[r2SCAN, against HSE06's band edges] 4H-carborundum, Ru at the Si position (Ru_Si): defect's donor level, below the conduction-band bottom = 2.22 eV, defect's acceptor level, above the valence-band top = 2.83 eV, defect's deepest level, from the nearer band edge = 0.92 eV
[r2SCAN+rVV10, against HSE06's band edges] V2O5 (vanadia) (space group Pnma, #62), Os at the vanadium position (Os_V): defect's donor level, below the conduction-band bottom = 0.92 eV, defect's deepest level, from the nearer band edge = 1.68 eV
[r2SCAN, against HSE06's band edges] TiSn7O16 (space group Immm, #71), Cr at the Sn position (Cr_Sn): defect's donor level, below the conduction-band bottom = 2.29 eV, defect's acceptor level, above the valence-band top = 2.17 eV, defect's deepest level, from the nearer band edge = 1.22 eV
[r2SCAN, against HSE06's band edges] Zn(N3)2 (zinc diazide) (space group C2, #5), interstitial H atom (H_i): defect's donor level, below the conduction-band bottom = 2.28 eV, defect's deepest level, from the nearer band edge = 2.28 eV, defect's acceptor level, above the valence-band top = 2.71 eV, formation energy of interstitial H⁺ at the valence-band top = -0.87 eV
[r2SCAN, against HSE06's band edges] low-pressure magnesium boronitride, interstitial As atom (As_i): defect's donor level, below the conduction-band bottom = 1.03 eV, defect's acceptor level, above the valence-band top = 1.51 eV, defect's deepest level, from the nearer band edge = 1.05 eV
[r2SCAN, against HSE06's band edges] SrMg2Bi2 (space group P-3m1, #164), interstitial H atom (H_i): defect's donor level, below the conduction-band bottom = 0.82 eV, defect's deepest level, from the nearer band edge = 0.25 eV, defect's acceptor level, above the valence-band top = 0.25 eV, formation energy of interstitial H⁺ at the valence-band top = 1.47 eV
[r2SCAN, against HSE06's band edges] monoclinic zirconium oxide (space group P21/c, #14), In at the Zr position (In_Zr): defect's donor level, below the conduction-band bottom = 4.40 eV, defect's acceptor level, above the valence-band top = 0.81 eV, defect's deepest level, from the nearer band edge = 0.81 eV
[r2SCAN+rVV10, against HSE06's band edges] Ga2Se5 (space group C2/m, #12), interstitial C atom (C_i): defect's donor level, below the conduction-band bottom = 1.06 eV
[r2SCAN, against HSE06's band edges] Y3Si6N11 (space group P4bm, #100), interstitial Pd atom (Pd_i): defect's donor level, below the conduction-band bottom = 2.29 eV, defect's deepest level, from the nearer band edge = 2.02 eV
[r2SCAN, against HSE06's band edges] La3Ga5HfO14 (space group P321), interstitial Cu: defect's donor level, below the conduction-band bottom = 1.16 eV, defect's deepest level, from the nearer band edge = 2.08 eV, defect's acceptor level, above the valence-band top = 4.42 eV
[r2SCAN, against HSE06's band edges] Zn2SiO4 (space group Pbca), N on O's site: defect's donor level, below the conduction-band bottom = 3.77 eV, depth of N's deepest level = 2.10 eV, defect's acceptor level, above the valence-band top = 2.55 eV
[r2SCAN, against HSE06's band edges] calcite-type GaBO3 (space group R-3c), interstitial Cu: defect's donor level, below the conduction-band bottom = 1.58 eV, defect's deepest level, from the nearer band edge = 1.98 eV, defect's acceptor level, above the valence-band top = 5.44 eV